Computed values

Crystal, Symmetry, System, Functional, Result
Sn2Ge3, Cm, "In substituting for Sn (next to 1 Ge and 3 Sn), 25% In", r²SCAN+D3(BJ), N(E) within ~0.4 eV of EF 0.159 states/eV per atom
L12 ScIn3, -, -, PBEsol, N(E) within ~0.4 eV of EF 0.415 states/eV per atom
alpha-tin, -, -, r²SCAN+rVV10, N(E) within ~0.4 eV of EF 0.053 states/eV per atom
SRO, Imma, "substitutional Cl on the O site (ClO) (4-fold site), x_Cl = 16.7%", PBEsol, N(E) within ~0.4 eV of EF 0.564 states/eV per atom; spin polarisation near the Fermi level -27.00 %; cell spin magnetic moment 2.534 Bohr magnetons; largest on-site spin moment 0.923 Bohr magnetons